Simulation summary

ZnCdSrO3 (#63)
functional: r2SCAN
hole mass in the heaviest direction: 4.42 mₑ
holes' distance to the next band at their edge: 0.25 eV
electrons' least distance to the next band, among the states near their edge: 1.71 eV
holes' least distance to the next band, among the states near their edge: 0.00 eV